r2SCAN+rVV10 gives a neutral Te atom on As's site in clean AlAs (110) facet (in-plane supercell area 1.36 nm²) (remark: this method missed its lab check) a segregation energy from the 6th layer to the outermost layer, negative when segregation is favoured of -1.01 eV, an E_seg(6→2), negative = favourable of -0.37 eV, a total-energy difference E_3rd layer − E_6th layer of -0.40 eV and a segregation energy from layer 6 to layer 4, negative if favorable of -0.24 eV.